DFT-PBEsol predicts that the band of the antisymmetric N-H stretch of weakly hydrogen-bonded NH2 bonded to Si (one mode per cell) at the reacting site after the step N-H* + SiMe2(NMe2)2 → N-SiMe(NMe2)2* + CH4 on β-Si3N4(0001) with 6.0 NH2 and 6.0 NH per nm² (1.5 nm² cell) (remark: the product may have lower forms) has a mean length of the stretching bonds of 1.024 Å.
r2SCAN+rVV10 predicts that W at an interstitial site (W_i) in orthorhombic GeSe (remark: this charge state isn't settled) has a distance from the W atom to its nearest neighbour, Se (charge +3) of 2.42 Å, a distance from the W atom to its nearest neighbour, Se (charge +2) of 2.50 Å, a distance from the W atom to its nearest neighbour, Ge (charge +1) of 2.51 Å, a distance from the W atom to its nearest neighbour, Se (charge -3) of 2.52 Å and a distance from the W atom to its nearest neighbour, Ge (charge -4) of 2.51 Å.
DFT-r2SCAN predicts that a substitutional Re atom (ReCu) in Cu [Fm-3m] has a relaxation volume (216-site supercell) of 4.5 Å³, a distance from the defect atom to the nearest Cu atom of 2.56 Å and a Bader charge of the Re defect atom of 0.00 e.
HSE06 on r2SCAN+rVV10 geometries gives a slab model of the antipolar orthorhombic Pbca Hf0.5Zr0.5O2 (100) surface (free-standing, 6 cation layers) (indexed on a 10.0 × 5.2 × 5.1 Å cell, Hf and Zr in alternate planes, with 3 H2O taken up on each face per 27 Å² cell) (remark: not checked against measurements; some molecules are loosely bound and turn easily; sensitive to the arrangement of H) a magnitude of the difference between its faces' vacuum levels of 1.39 eV and a change in ionisation energy from the bare film (from the bulk band edge, mean of both faces) of -0.59 eV.
optB88-vdW//rev-vdW-DF2 predicts that NH2 adsorbed on Ru(0001) precovered with 1.9 chd per nm² (1.59 nm² cell, chd: 1,3-cyclohexadiene) (remark: the same calculation in rev-vdW-DF2 missed its lab check on clean surfaces; the clean surface's cell may differ in width) has a change in adsorption energy from the clean surface (positive if weaker) of 0.06 eV.
RPBE predicts that WSi2 [I4/mmm] (C11b structure, in biaxial tension in (110), equal strains in the plane, free along its normal) (remark: past the first instability in r2SCAN) has a mean in-plane true stress (at 10% biaxial strain) of 30.1 GPa, a mean in-plane true stress (at 12% biaxial strain) of 31.9 GPa, a mean in-plane true stress (at 14% biaxial strain) of 32.7 GPa, a mean in-plane true stress (at 16% biaxial strain) of 32.7 GPa and a mean in-plane true stress (at 18% biaxial strain) of 31.0 GPa.
ωB97X-D3(BJ) gives gaseous PMe3⁺ (doublet, cation of: trimethylphosphine) a zero-point energy of 3.075 eV.
PBEsol ΔSCF on r2SCAN+rVV10 geometries predicts that a surface Ni atom (bonded to H and 4 Si, and to Si of the adsorbate; 0.1 Å below the adsorbate-free surface's top heavy atom) beside reacted SiH2 (split into SiH (on Ni and Si) and H (on Ni)) on bare (010) surface of NiSi (space group Pnma, b < a and b < c) (coverage 0.89 per nm²) (remark: its lab check passed, but had no case like this; the thin slab distorts; the surface is metastable, as it has a lower form; other products may be lower) has a core-level Ni 2p3/2 binding-energy shift (relative to the substrate's own line) of -0.67 eV.